{"compound": "Ge(100)(2×1) with two H atoms per dimer (one on each Ge)", "system": "etch step (*Ge)2(*GeH)Ge• + ClF3(g) → (*Ge)2(*GeH)GeF + ClF2(g) (the dangling bond taking F from ClF3), cell area 1.28 nm²", "method": "r2SCAN+rVV10", "remark": "a structure isn't fully relaxed", "Δμ per cell along the outward normal (final minus initial surface, any gaseous product removed) [e Å]": -0.20}
{"compound": "bare m-ZrO2(001)", "system": "etch step *Zr + *OH + HCl(g) → *Zr-Cl + H2O(g) (HCl turning OH into H2O; once the site has reacted with 1 HCl), cell area 1.07 nm²", "method": "r2SCAN+rVV10", "remark": "the reference surface relaxed to a lower form; the surface is metastable, as it has a lower form", "Δμ per cell along the outward normal (final minus initial surface, any gaseous product removed) [e Å]": -0.33}
{"compound": "hydrogen-passivated Si0.5Ge0.5(100)-2×1 surface with a single H bonded to every dimer atom", "system": "etch step Cl2(g) → Cl (on the site's neighbour Ge) + Cl (on the site's own Si), with the surface's Si-Ge parted (the first reaction of Cl2 near the Si-Si back bond of (*Ge)(*GeH)(*Si)SiH), at a site with one Si that starts bonded to H at 1.49, Si at 2.36, Ge at 2.40 and Ge at 2.45 Å, 1.22 nm² cell", "method": "r2SCAN+rVV10", "remark": "one random arrangement of the alloy", "outward dipole moment of the cell at the TS relative to the unreacted surface [e Å]": -0.58, "Hirshfeld charge at the saddle point on the Si atom taking part in the reaction [e]": 0.10, "dipole change Δμ per cell along the outward surface normal (adsorbed-product state minus starting surface) [e Å]": -0.27}
{"compound": "bare (10-10)-oriented GaN substrate", "system": "etch step *NH + HCl(g) → Cl (on 1 Ga) + *NH-H (HCl splitting its H-Cl bond; once the site has reacted with 1 HCl), cell area 0.99 nm²", "method": "r2SCAN+rVV10", "Δμ per cell along the outward normal (final minus initial surface, any gaseous product removed) [e Å]": -0.18}
{"compound": "bare (110)-oriented In0.5Ga0.5As substrate", "system": "etch step *AsH2 + *AsH → *As + AsH3(g) (AsH3 forming from AsH2 and a neighbouring AsH; once the site has reacted with 3 HBr), cell area 1.46 nm²", "method": "r2SCAN+rVV10", "remark": "the alloy is an ordered stand-in; the product's form varies between like surfaces", "Δμ per cell along the outward normal (final minus initial surface, any gaseous product removed) [e Å]": -0.17}
{"compound": "Si(100)-(2×1) with a monolayer of hydrogen (one H on every dimerized Si)", "system": "reaction Si-H* + La(iPrCp)3 → Si-La(iPrCp)2* + iPrCpH (ligand exchange on a hydrogen-ended surface), cell area 1.18 nm²", "method": "r2SCAN+rVV10", "remark": "crowded by its periodic images", "outward dipole moment of the cell at the transition state relative to the unreacted surface [e Å]": 0.40}
{"compound": "(101)-oriented alpha-cristobalite SiO2 with a silanol number of 4.9 OH/nm2 (all single silanols)", "system": "reaction O-Si(SiCl3)Cl2* + N2H4 → O-Si(SiCl3)Cl(NHNH2)* + HCl (co-reactant's ligand exchange; following O-H* + Si2Cl6 → O-Si(SiCl3)Cl2* + HCl; the grafted Si is bonded to one O of the surface; SiCl3 = trichlorosilyl), cell area 1.63 nm²", "method": "r2SCAN+rVV10", "remark": "the saddle covers only part of the step", "outward dipole moment of the cell at the transition state relative to the unreacted surface [e Å]": 0.40, "TS partial charge on the reacting Si atom (Hirshfeld partitioning) [e]": 0.38, "TS partial charge on the reacting Cl atom (Hirshfeld partitioning) [e]": -0.30, "TS partial charge on the reacting N atom (Hirshfeld partitioning) [e]": -0.06, "TS partial charge on the reacting H atom (Hirshfeld partitioning) [e]": 0.09}
{"compound": "4H-SiC(000-1):H (1 H per top C)", "system": "etch step (*Si)2CH2 + H(g) → (*Si)CH3 + *Si• (H• breaking the C-Si back bond, from the C side; once the site has reacted with 1 H2), cell area 0.98 nm²", "method": "r2SCAN+rVV10", "remark": "on the hexagonally stacked one of this polytype's two terraces", "dipole change Δμ per cell along the outward surface normal (adsorbed-product state minus starting surface) [e Å]": -0.05}
{"compound": "hydroxylated m-HfO2(-111) (2.3 terminal OH nm⁻², 2.3 bridging OH nm⁻²)", "system": "reaction O-H* + O-Si(SiCl3)Cl2* → (O)2Si(SiCl3)Cl* + HCl (later ligand exchange; following O-H* + Si2Cl6 → O-Si(SiCl3)Cl2* + HCl; the grafted Si is bonded to one OH of the surface; SiCl3 = trichlorosilyl), cell area 1.31 nm²", "method": "r2SCAN+rVV10", "remark": "a surface group had already gained or lost an atom, unlike in the equation; the saddle covers only part of the step; the starting fragment isn't quite the equation's", "outward dipole moment of the cell at the transition state relative to the unreacted surface [e Å]": -0.54}
{"compound": "β-Si3N4(0001) surface with 6.0 NH2/nm² and 6.0 NH/nm²", "system": "reaction N-H* + N-B(NH2)2* → (N)2B(NH2)* + NH3 (condensation; following N-H* + BCl3 → N-BCl2* + HCl and then N-BCl2* + NH3 → N-BCl(NH2)* + HCl and then N-BCl(NH2)* + NH3 → N-B(NH2)2* + HCl; the grafted B is bonded to one NH of the surface), cell area 1.50 nm²", "method": "r2SCAN+rVV10", "remark": "the saddle covers only part of the step", "outward dipole moment of the cell at the transition state relative to the unreacted surface [e Å]": 0.26}
{"compound": "(11-20)-oriented 4H-SiC with its surface capped by H atoms", "system": "neutral S atom on C's site, cell area 1.07 nm²", "method": "r2SCAN+rVV10", "change in the cell's outward dipole (with S in the second atomic layer, from the slab with S in the fifth atomic layer) [e Å]": -0.53, "change in the cell's outward dipole (with S in the third atomic layer, from the slab with S in the fifth atomic layer) [e Å]": 0.02}
{"compound": "clean AlN(0001)-2×2 with Al adatoms", "system": "reaction Zn(C2H5)2(g) → ZnC2H5* + C2H5* (dissociative adsorption; ZnC2H5 goes to the Al adatom and C2H5 to the Al rest atom) at an adatom and the nearest rest atom (bare Al and bare Al), 1.00 nm² cell", "method": "r2SCAN+rVV10", "Δμz (outward), adsorbed-product state minus pre-step surface [e Å]": -0.05}